formula  symmetry  functional  result
Ag2CuP2O7  C2/c  r2SCAN shifted to the HSE06 gap  refractive index along the c axis at 589 nm 1.81; b-axis refractive index at 589 nm 1.85; refractive index at 589 nm normal to the bc plane 1.85
MnSnTeO₆  P321  r2SCAN+U shifted to the HSE06 gap  RI at 589 nm (polarization ⊥ c) 2.02; refractive index along the c axis at 589 nm 1.98
K2BaNpS4  P2/m  r2SCAN+rVV10 shifted to the HSE06 gap  index of refraction at 589 nm for light polarized 35° from the c-axis 2.05; b-axis refractive index at 589 nm 2.26; index of refraction at 17° to the a-axis for a wavelength of 589 nm 2.28
Cs₃NaAu₂P₂  Pm  r2SCAN+rVV10 shifted to the HSE06 gap  index of refraction at 589 nm for light polarized 29° from the c-axis 2.52; index of refraction at 45° to the a-axis for a wavelength of 589 nm 3.48; b-axis refractive index at 589 nm 3.88
Li2BiPuO6  R-3  r2SCAN shifted to the HSE06 gap  RI at 589 nm (polarization ⊥ c) 3.14; refractive index along the c axis at 589 nm 3.77
NaTlB₂Cl₈  R3̄  r2SCAN+rVV10 shifted to the HSE06 gap  RI at 589 nm (polarization ⊥ c) 1.82; refractive index along the c axis at 589 nm 1.81
C₁₆H₁₈OS  P1̄  r2SCAN+rVV10 shifted to the HSE06 gap  index of refraction at 45° to the a-axis for a wavelength of 589 nm 1.71; index of refraction at 589 nm for light polarized 33° from the c-axis 1.80; real part of the refractive index at 589 nm with the electric field 17° off the b axis 1.87
RbBaMnS4  P21/m  r2SCAN+rVV10 shifted to the HSE06 gap  b-axis refractive index at 589 nm 2.34; index of refraction at 30° to the a-axis for a wavelength of 589 nm 2.51; index of refraction at 589 nm for light polarized 11° from the c-axis 2.78